{"compound": "NiAgSe3", "space_group": "C2/m", "method": "BEEF-vdW", "remark": "doubtful: it includes the strain energy of another functional's geometry", "formation energy from the elements [eV per atom]": -0.10}